Calculated properties

Q: What does r2SCAN+rVV10 give for the band of the torsion of OH bonded to Si (one mode per cell) at the reacting site after the step O-H* + Hf(NEt2)4 → O-Hf(NEt2)3* + HNEt2 on (101)-oriented alpha-cristobalite SiO2 with 4.9 Q3 Si-OH surface sites per nm² (1.6 nm² cell) (remark: not checked against measurements; the product may have lower forms)?
A: The infrared intensity (per cell, field normal to the surface) is 0.0 km/mol.